DFT results

Calculations on Hf5LaN4 in C2/m with PET-OMat-S (machine-learned potential) yield an arithmetic mean of the Voigt and Reuss shear moduli of 81.58 GPa, a Young's modulus (Voigt–Reuss–Hill average) of 210.7 GPa, a νH of 0.291, an aggregate compressional wave velocity VP of 4.864 km s⁻¹, an aggregate shear-wave velocity VS of 2.638 km s⁻¹ and a Debye temperature from elastic wave velocities of 352.2 K. With PBEsol, we obtain for HfTiGe2O8 in C2/m an arithmetic mean of the Voigt and Reuss shear moduli of 119.0 GPa, a Young's modulus (Voigt–Reuss–Hill average) of 303.7 GPa, a νH of 0.276, an aggregate compressional wave velocity VP of 7.612 km s⁻¹ and an aggregate shear-wave velocity VS of 4.234 km s⁻¹.